BaAu$_{2}$Ga$_{5}$ (C2/m); r2SCAN; n(Ga 4p) per atom summed over filled states 2.2; occupied Ga 4p band centre relative to E$_{F}$ -3.71 eV